Q: What does G₀W₀@r2SCAN give for titanium zinc nitride (Ti2ZnN) [No. 194]?
A: The hot-electron lifetime at 2 eV (G0W0) is 4.5 fs, the electron IMFP at 2 eV (G0W0) is 1.2 nm, the electron IMFP at 5 eV (G0W0) is 0.4 nm, the hot-hole lifetime at 2 eV (G0W0) is 3.2 fs and the inelastic mean free path (IMFP) of 2 eV holes from G₀W₀ is 0.85 nm.

Q: What does G₀W₀@r2SCAN give for In3Te2Se2 [No. 166] (start: r²SCAN)?
A: The hot-electron lifetime at 2 eV (G0W0) is 4.5 fs, the electron IMFP at 2 eV (G0W0) is 1.8 nm, the hot-hole lifetime at 2 eV (G0W0) is 7.6 fs, the inelastic mean free path (IMFP) of 2 eV holes from G₀W₀ is 3.4 nm and the electron IMFP at 5 eV (G0W0) is 1.4 nm.

Q: What does G₀W₀@r2SCAN give for intermetallic LiAcBi [No. 129] (start: r²SCAN)?
A: The hot-electron lifetime at 2 eV (G0W0) is 5.3 fs, the electron IMFP at 2 eV (G0W0) is 2.5 nm, the hot-hole lifetime at 2 eV (G0W0) is 14.2 fs, the inelastic mean free path (IMFP) of 2 eV holes from G₀W₀ is 3.9 nm and the electron IMFP at 5 eV (G0W0) is 0.5 nm.

Q: What does G₀W₀@r2SCAN give for FePd2 [I41/amd] (start: r²SCAN)?
A: The hot-electron lifetime at 2 eV (G0W0) is 2.0 fs, the electron IMFP at 2 eV (G0W0) is 1.2 nm, the hot-hole lifetime at 2 eV (G0W0) is 4.9 fs, the inelastic mean free path (IMFP) of 2 eV holes from G₀W₀ is 0.9 nm, the electron IMFP at 5 eV (G0W0) is 1.4 nm and the G₀W₀ majority-to-minority electron IMFP ratio λ↑/λ↓ at 2 eV is 28.7.

Q: What does G₀W₀@r2SCAN give for zirconium tantalum carbide (Zr3TaC4) [No. 221]?
A: The hot-electron lifetime at 2 eV (G0W0) is 10.4 fs, the electron IMFP at 2 eV (G0W0) is 7.8 nm, the electron IMFP at 5 eV (G0W0) is 1.2 nm, the hot-hole lifetime at 2 eV (G0W0) is 16.5 fs and the inelastic mean free path (IMFP) of 2 eV holes from G₀W₀ is 12.0 nm.

Q: What does G₀W₀@r2SCAN give for Ba5SbI4 [No. 87]?
A: The hot-electron lifetime at 2 eV (G0W0) is 2.6 fs, the electron IMFP at 2 eV (G0W0) is 0.96 nm, the electron IMFP at 5 eV (G0W0) is 0.3 nm, the hot-hole lifetime at 2 eV (G0W0) is 9.5 fs and the inelastic mean free path (IMFP) of 2 eV holes from G₀W₀ is 1.3 nm.

Q: What does G₀W₀@r2SCAN give for Y4PtCd [F-43m]?
A: The hot-electron lifetime at 2 eV (G0W0) is 3.64 fs, the electron IMFP at 2 eV (G0W0) is 0.4 nm, the electron IMFP at 5 eV (G0W0) is 0.1 nm, the hot-hole lifetime at 2 eV (G0W0) is 1.9 fs and the inelastic mean free path (IMFP) of 2 eV holes from G₀W₀ is 0.5 nm.

Q: What does G₀W₀@r2SCAN give for magnesium titanium nitride (MgTi4N5) [No. 71]?
A: The hot-electron lifetime at 2 eV (G0W0) is 2.6 fs, the electron IMFP at 2 eV (G0W0) is 0.5 nm, the electron IMFP at 5 eV (G0W0) is 0.3 nm, the hot-hole lifetime at 2 eV (G0W0) is 6.9 fs and the inelastic mean free path (IMFP) of 2 eV holes from G₀W₀ is 3.2 nm.

Q: What does G₀W₀@r2SCAN give for scandium indium selenide (Sc3In2Se6) [No. 12]?
A: The hot-electron lifetime at 2 eV (G0W0) is 7.8 fs, the electron IMFP at 2 eV (G0W0) is 1.7 nm, the electron IMFP at 5 eV (G0W0) is 0.7 nm, the hot-hole lifetime at 2 eV (G0W0) is 6.7 fs and the inelastic mean free path (IMFP) of 2 eV holes from G₀W₀ is 1.4 nm.

Task: estimate the G₀W₀@r2SCAN result for cobalt silicide (Co2Si3) [No. 194].
Answer: hot-electron lifetime at 2 eV (G0W0) 7.0 fs, electron IMFP at 2 eV (G0W0) 5.4 nm, electron IMFP at 5 eV (G0W0) 1.71 nm, hot-hole lifetime at 2 eV (G0W0) 3.7 fs and inelastic mean free path (IMFP) of 2 eV holes from G₀W₀ 0.6 nm

Task: estimate the G₀W₀@r2SCAN result for hafnium nitride (Hf3N) [No. 167].
Answer: hot-electron lifetime at 2 eV (G0W0) 4.6 fs, electron IMFP at 2 eV (G0W0) 1.3 nm, electron IMFP at 5 eV (G0W0) 0.5 nm, hot-hole lifetime at 2 eV (G0W0) 2.7 fs and inelastic mean free path (IMFP) of 2 eV holes from G₀W₀ 0.7 nm

Q: What does G₀W₀@r2SCAN give for V5Si3N [P63/mcm]?
A: The hot-electron lifetime at 2 eV (G0W0) is 3.5 fs, the electron IMFP at 2 eV (G0W0) is 0.5 nm, the electron IMFP at 5 eV (G0W0) is 0.3 nm, the hot-hole lifetime at 2 eV (G0W0) is 5.3 fs and the inelastic mean free path (IMFP) of 2 eV holes from G₀W₀ is 1.0 nm.